Calculated properties

Task: estimate the r2SCAN result for Pd₂Cr₂W₃MoN₂ (space group Fmmm).
Answer: E_f 0.00 eV per atom

Task: estimate the r²SCAN+rVV10 result for the V_Au⁰ defect (site 2 of 3) in AgAu₅Pd₂ (space group Pbam) (32-atom cell, from the pure elements) (remark: doubtful: it includes the strain energy of another functional's geometry).
Answer: energy of formation 1.30 eV

Task: estimate the PBEsol+DMFT result for the Zn_Tl defect in Tl₂AgPdCl₆ (space group Fm3̄m) (1 in 8).
Answer: largest persistent d-electron local moment in the paramagnet 0.286 Bohr magnetons and largest equal-time local magnetic moment of any d shell 1.012 Bohr magnetons

Task: estimate the PET-OMat-S (machine-learned potential) result for Ag₃Pd₃Ca₂SrBa₃ (space group C2).
Answer: Hill shear modulus 13.98 GPa, Hill-averaged Young's modulus 36.19 GPa, highest Γ-point phonon frequency of the simulation cell 151.4 cm-1, excess enthalpy over a mechanical mixture of Amm2 BaSrPdAg and Amm2 BaCaPdAg 1.101 meV per atom, Hill-averaged Poisson ratio 0.294 and aggregate compressional wave velocity VP 2.949 km s⁻¹